First-principles data

hexagonal Hf5Ge3(0001) slab (P6_3/mcm), Hf3Ge3 termination above 2 Hf and, on the other side, 2 Hf termination above Hf3Ge3; r2SCAN; mean surface energy 1.90 J/m²; mean tensile surface stress averaged over directions 2.2 N/m
tetragonal SnMg2SiP4(001) slab (I-4), half a layer of MgSn termination above 2 P; r2SCAN; mean surface energy 1.11 J/m²; filled surface states above valence top 0.60 eV; empty surface states below conduction bottom 0.60 eV; mean tensile surface stress averaged over directions 1.3 N/m
orthorhombic Ba2Ge2Te5(001) slab (Pna2_1), half a layer of Te termination above Te and Ge; r2SCAN+rVV10; mean surface energy 0.60 J/m²; mean tensile surface stress averaged over directions 0.4 N/m
tetragonal ZnCoSr2N(001) slab (P4/mmm), Sr2N termination above CoZn and, on the other side, CoZn termination above Sr2N; r2SCAN; mean surface energy 0.95 J/m²; mean tensile surface stress averaged over directions 1.2 N/m
Eu2CdAs2 (Cmc21), (001) surface, ending in half a plane of Eu over Eu and As and, on the other side, ending in half a plane of Eu over Cd; r2SCAN+rVV10; mean surface energy 0.88 J/m²; mean tensile surface stress averaged over directions 0.2 N/m
FeSi64 (P-43m), (110) surface, ending in 16 Si over 16 Si and FeSi16 and, on the other side, ending in 16 Si over FeSi16; r2SCAN; mean surface energy 1.69 J/m²; mean tensile surface stress averaged over directions 0.4 N/m
Ca2CrHfO6 (P21/c), (001) surface, ending in 2 O over CrHf and, on the other side, ending in O over 2 Ca; r2SCAN+U; mean surface energy 1.30 J/m²; filled surface states above valence top 0.31 eV; mean tensile surface stress averaged over directions 1.2 N/m
monoclinic NbTi3O8(001) slab (P2/m), O termination above Ti; r2SCAN+U; mean surface energy 1.02 J/m²; mean tensile surface stress averaged over directions 0.7 N/m